compound, system, method, remark, result
isolated slab with 3 metal-atom layers built from bulk P42/nmc ZrO2 in the (101) orientation, "indexed on a 3.6 × 3.6 × 5.2 Å cell, with 4 H2O taken up on each face per 45 Å² cell", r2SCAN+rVV10, not checked against measurements; sensitive to the arrangement of H, "absolute value of the vacuum-level discontinuity across the film 0.01 eV; change in ionization potential relative to the bare film (from the bulk VBM, averaged over both surfaces) -1.68 eV"
a free-standing (-101) film of 8 cation layers cut from monoclinic (P21/c) Hf0.5Zr0.5O2, "Hf and Zr in alternate planes, with 3 H2O taken up on each face per 35 Å² cell", PBEsol on r2SCAN+rVV10 geometries, not checked against measurements; sensitive to the arrangement of H, absolute value of the vacuum-level discontinuity across the film 0.00 eV
isolated slab with 8 metal-atom layers built from bulk P21/c HfO2 in the (110) orientation, with 3 HCl taken up on each face per 38 Å² cell, r2SCAN on r2SCAN+rVV10 geometries, not checked against measurements; some molecules are loosely bound and turn easily; sensitive to the arrangement of H, absolute value of the vacuum-level discontinuity across the film 0.04 eV